Simulation summary

interstitial Si near the interface of Si4O5N2 on Si(001), 0.3 Å into the amorphous Si4O5N2 from interface 1, bonded to 1 N + 3 Si at charge +2, bonded to 1 O + 2 Si at charge -2 / hybrid DFT (HSE06) (remark: one site in one model; one charge is only metastable; includes a wider rearrangement of the stack; the defect moves or rebonds away from this site; not converged with the cell's size; this method missed its lab check; includes rebonding) / mass-weighted displacement ΔQ between the charge states (+2/0): 24.5 amu^½ Å
pristine In0.5Ga0.5As(110), Si atom (in Cl5Si2; bonded to 3 Cl and Si) of reacted Si2Cl6 (split into Cl5Si2 (on As) and Cl (on Ga)), coverage 0.69 per nm² / HSE06 ΔSCF on r2SCAN+rVV10 geometries (remark: not checked against measurements; the alloy is an ordered stand-in; other products may be lower) / core-level Si 2p3/2 binding-energy shift (relative to Si bonded to 3 Cl and Si in gaseous Si2Cl6): -1.36 eV
the aqueous cleavage of the Si-O bond of Si(C6H5)(OH)2-OSiH3 (a cluster model of a low-k film or a silane's monolayer) by water (helped by H3PO4), 3 further explicit waters, etchant at 1 mol/L, associative path / ωB97M-V/SMD//B3LYP-D4 (remark: this method missed its lab check; in ωB97M-V/SMD it lies below a neighboring minimum, so is no barrier from that side) / Gibbs energy of the second transition state relative to the separated reactants (2 H transfers, 25 °C): 85.9 kJ/mol / Gibbs energy of the third transition state relative to the separated reactants (Si-O breaks and H transfer, 25 °C): 83.8 kJ/mol
pristine TiN(100), N atom (in C3H10NSi; bonded to H and Si, and to Ti of the surface) of the adsorbed product of the step SiMe3(NHSiMe3) → SiMe3* + NHSiMe3*, coverage 0.86 per nm² / PBEsol ΔSCF on r2SCAN+rVV10 geometries (remark: its lab check passed, but had no case like this; the program warned about the relaxation's electronic state; the product may have lower forms; the hole is probably overscreened in this small cell) / core-level N 1s binding energy (from the Fermi level, calibrated to one measured line): 397.29 eV / core-level N 1s binding-energy shift (relative to the substrate's own line): -0.14 eV
unsupported (001) nanosheet comprising 6 cationic layers of orthorhombic Pca21-ZrO2, polar axis c, 1×2 cell, with 2 × (OH⁻ added on the positive face and H⁺ added on the negative face), doped with 1 Nb for Zr and 1 N for O per 53 Å² cell, dopants in the middle layers / r2SCAN+rVV10 (remark: not checked against measurements; sensitive to the arrangement of H; its sign can depend on which middle layer the dopants took) / change on doping in the vacuum-level step (polarization's positive face minus polarization's negative face): -0.02 eV
(101) surface of α-cristobalite SiO2 with a single-silanol density of 4.9 nm⁻², C atom (in a molecule with no bond to the surface; bonded to 3 H and N; one of 6 alike) of intact adsorbed B(NMe2)3, coverage 0.61 per nm² / r2SCAN on r2SCAN+rVV10 geometries / Bader charge of C (ground state): 0.43 e / Bader charge of C (with the core hole, counting its charge): -0.74 e / adsorbate's gain of Bader electrons with the core hole (which overstates the charge transfer): 0.05 / range of the initial-state C 1s shifts over the like atoms (highest less lowest): 0.27 eV
N vacancy near the heterointerface of Al0.25Ga0.75N grown pseudomorphically on GaN(0001), 4.2 Å into the GaN from interface 1, the Ga face, (0001), of GaN against Al0.25Ga0.75N, total charge +1, reaction: the N vacancy + H2 → 2 H on its cations / HISS + transition-state theory with a kT/h prefactor (remark: one path at one site in one model; not checked against measurements) / log10 of the zero-point-corrected reverse rate per second (at 125 °C): -14.0 / log10 of the zero-point-corrected reverse rate per second (at 400 °C): -2.8
GaAs [F-43m], ordered alloy with Si on 1 of 8 Ga sites, neutral Ga7SiAs8 cell of symmetry F-43m, in shear on (111) along [11-2], other stresses relaxed / DFT (r2SCAN) / true shear stress (at 1.4% shear strain): 0.27 GPa / true shear stress (at 3.5% shear strain): 0.59 GPa / true shear stress (at 7% shear strain): 1.14 GPa / true shear stress (at 10.5% shear strain): 1.79 GPa / true shear stress (at 14% shear strain): 2.48 GPa / true shear stress (at 17.5% shear strain): 3.20 GPa
a-GaZnO (Ga:Zn = 1:1), Zn atom (bonded to 4 O; 3.26 Å from the defect) at interstitial H (charge +1; as a hydroxyl; nearest metals Zn at 2.4 Å, Zn at 2.5 Å, Zn at 2.5 Å, Ga at 3.0 Å and Zn at 3.0 Å) / DFT (r2SCAN) (remark: not checked against measurements; a learned potential made the glass; without the cell's charged background, about 0.2 eV higher per unit of positive charge; with the core hole its sign may differ) / initial-state Zn 1s binding-energy shift (relative to its element's mean in the defect-free film): -0.43 eV / initial-state Zn 1s binding-energy shift (relative to the same atom without the defect): 0.19 eV
a-In–Ga–Zn–O with cation ratio In:Ga:Zn = 1:4:1, O atom (of a hydroxyl; neighbours In at 2.16 Å (which has 6 O), In at 2.45 Å (6 O); H at 0.970 Å; 0.97 Å from the defect) at interstitial H (charge +1; as a hydroxyl; nearest metals In at 2.5 Å, In at 2.7 Å, Ga at 3.0 Å, In at 3.2 Å and In at 3.3 Å), 1 eV broadening, energy scale calibrated to ZnO's measured peak / LAK with a full core hole on r2SCAN geometries (remark: such values missed their lab check; a learned potential made the glass) / onset of the O K-edge absorption (where the cross-section reaches 0.25 Mb): 532.88 eV / centroid of the O K-edge absorption (over 528 to 548 eV): 538.73 eV / peak energy of the O K-edge absorption (1st of 2 peaks): 535.2 eV / peak energy of the O K-edge absorption (2nd of 2 peaks): 539.9 eV
Hf segregant at the Ta-terminated Mo(110)/WC-type TaN(0001) coincidence interface, one solute atom per 1.05 nm², matched at 15:14 surface cells, rotated by 0.4°, TaN strained by 1.4% and -0.7% / DFT (r2SCAN) (remark: not checked against measurements; an idealized interface, with no sites tried inside the TaN) / segregation energy from a substitutional site in bulk Mo (negative if bound) (most stable site): 0.09 eV
bare Cu(111), Si atom (bonded to 3 N and C) of intact adsorbed SiMe(NMe2)3, coverage 1.14 per nm² / r2SCAN ΔSCF on r2SCAN+rVV10 geometries (remark: not checked against measurements; the hole is probably overscreened in this small cell) / core-level Si 2p3/2 binding-energy shift (relative to Si bonded to 3 N and C in gaseous SiMe(NMe2)3, after adding the adsorbate-free surface's work function): 0.89 eV / final-state (screening) part of the Si 2p3/2 shift (relative to Si bonded to 3 N and C in gaseous SiMe(NMe2)3, after adding the adsorbate-free surface's work function): -1.66 eV
one N2 molecule on free-standing graphene with a divacancy / RPBE-D3(0) on r2SCAN+rVV10 geometries (remark: r2SCAN+rVV10 missed its lab check on the few such cases measured; the molecule can also react with the sheet) / adsorption energy (in its physisorption well, negative if bound): -0.111 eV
adsorbate-free Pt(111), Cl atom (in Cl4Ta; bonded to Ta, and to Pt of the surface; one of 2 alike) of the adsorbed product of the step TaCl5 → TaCl4* + Cl*, coverage 0.94 per nm² / r2SCAN on r2SCAN+rVV10 geometries (remark: the program warned about the relaxation's electronic state; the product may have lower forms) / Bader charge of Cl (ground state): -0.45 e / Bader charge of Cl (with the core hole, counting its charge): 0.01 e / adsorbate's gain of Bader electrons with the core hole (which overstates the charge transfer): 0.66 / range of the initial-state Cl 2p3/2 shifts over the like atoms (highest less lowest): 0.28 eV
bare Ta(110) substrate, ordered monolayer of the phosphonic acid C12H24F3O3P (R-PO(OH)2 → RPO3H* + ½ H2, R = 12,12,12-trifluorododecyl), 3.72 molecules per nm², 2 per cell / rev-vdW-DF2 (remark: not checked against measurements) / reaction energy per molecule (from the uncoated surface and the gas, negative if favourable): -4.03 eV / reaction energy per area (from the uncoated surface and the gas, negative if favourable): -15.0 eV/nm² / work function of the uncoated surface: 5.02 eV
a-In–Ga–Zn–O with cation ratio In:Ga:Zn = 2:1:3, O atom (neighbours Ga at 1.88 Å (which has 5 O), Zn at 2.02 Å (5 O), In at 2.21 Å (6 O), In at 2.38 Å (4 O); 3.44 Å from the defect) at an O vacancy (charge 0; the missing O was bonded to 1 In, 1 Ga and 2 Zn; nearest metals Zn at 1.7 Å, In at 1.7 Å, Ga at 2.0 Å, Zn at 2.4 Å and Zn at 3.5 Å), 1 eV broadening, energy scale calibrated to ZnO's measured peak / r2SCAN with a full core hole (remark: such values missed their lab check; a learned potential made the glass; it may ionize in a larger cell; includes a lasting rearrangement of the glass) / onset of the O K-edge absorption (where the cross-section reaches 0.25 Mb): 531.87 eV / centroid of the O K-edge absorption (over 528 to 548 eV): 538.41 eV / peak energy of the O K-edge absorption (1st of 3 peaks): 534.3 eV / peak energy of the O K-edge absorption (2nd of 3 peaks): 537.7 eV / peak energy of the O K-edge absorption (3rd of 3 peaks): 546.5 eV